With LDA, we obtain for layered hexagonal (held flat) AlN with Zn on 8.33% of the cation sites and Hf on 8.33% of the cation sites (clamped to the wurtzite phase's (0001) plane at +1% biaxial strain, one quasi-random Al40Zn4Hf4N48 cell) (remark: not checked against measurements) a unit-cell parameter a of 3.175 Å and a cell parameter c of 4.420 Å. With LDA, we obtain for cubic zinc-blende GaN with 8.33% of the cations substituted by Be and 8.33% by Hf (no applied stress, one SQS realization with cell contents Ga40Be4Hf4N48) (remark: not checked against measurements) a unit-cell parameter a of 4.453 Å. With GGA-PBEsol, we obtain for layered hexagonal (held flat) GaN with Zn on 12.5% of the cation sites and Ge on 12.5% of the cation sites (stress-free, one quasi-random Ga36Zn6Ge6N48 cell) (remark: not checked against measurements) a unit-cell parameter a of 3.310 Å and a cell parameter c of 4.719 Å. With LDA, we obtain for Bi/Sc co-doped CaTiO3 perovskite (1 Bi replacing Ca and 1 Sc replacing Ti per 8 f.u.) (one special quasirandom structure, stress-free, space group P1, pseudo-cubic axes ordered a ≤ b ≤ c) (remark: not checked against measurements) a cell parameter a of 3.787 Å, a lattice parameter b of 3.799 Å, a unit-cell edge length c of 3.805 Å and a volume per formula unit of 54.73 Å^3. Calculations on a (110) superlattice of perovskite BaTiO3 and BaZrO3 (2 and 2 cation planes in turn, stress-free, space group Pma2, pseudocubic axes a ≤ b) with GGA-PBEsol (remark: not checked against measurements) yield a cell parameter a of 4.059 Å, a lattice parameter b of 4.059 Å, a unit-cell edge length c of 4.158 Å, a volume per formula unit of 68.51 Å^3, an average cation–anion–cation bond angle between linked octahedra of 175.4 deg and a maximum angular distortion of the unit cell from 90° of 0.1 deg. Calculations on Pca2₁ ZrO2 with 12.5% Sc on cation sites, compensated by vacancies on 3.12% of O sites ((001)-oriented film at +2% biaxial strain, single Zr28Sc4O62 special quasirandom structure) with r²SCAN+rVV10 (remark: not checked against measurements; the polar phase is strongly distorted) yield a unit-cell parameter a of 5.336 Å, a lattice constant b of 5.165 Å and a cell parameter c of 5.046 Å. With LDA, we obtain for cubic zinc-blende Al0.67Sc0.33N with 4.17% of the cations substituted by Mg and 4.17% by Si (no applied stress, one SQS realization with cell contents Al28Sc16Si2Mg2N48) (remark: not checked against measurements) a unit-cell parameter a of 4.498 Å. With LDA, we obtain for perovskite-phase NaTaO3 ((110) film, 0% epitaxial strain, P-1 structure, pseudocubic cell with a ≤ b) (remark: not checked against measurements) a cell parameter a of 3.844 Å, a lattice parameter b of 3.851 Å, a unit-cell edge length c of 3.847 Å, a volume per formula unit of 56.94 Å^3, an average cation–anion–cation bond angle between linked octahedra of 155.0 deg and a maximum angular distortion of the unit cell from 90° of 0.4 deg.